| formula | symmetry | case | theory | remark | substitutional energy [eV] |
|---|---|---|---|---|---|
| V3Cr3Mn2 | Pmmm | Co substituting for Cr (next to 2 Cr and 6 V), 1 in 12 | SOGGA | doubtful: it includes the strain energy of another functional's geometry | 4.3 |